First-principles data

Calculations on tetragonal Si5C3Ge2 in No. 119 (+1.6% biaxial strain in the (001) plane, other dimensions held) with PBE+SOC yield a density of states within about 0.2 eV of the Fermi energy of 0.197 states/eV per atom. Calculations on tetragonal KNa2Ni2F7 in No. 139 with DFT (r2SCAN) yield a net magnetic moment μ of 0.0 μ_B/atom.